orthorhombic AlAsIn2Sb2 (space group Imm2, orthorhombic), +3.6% biaxial strain in the (100) plane
functional: PBE+D4
calculated electronic band gap: 0.0 eV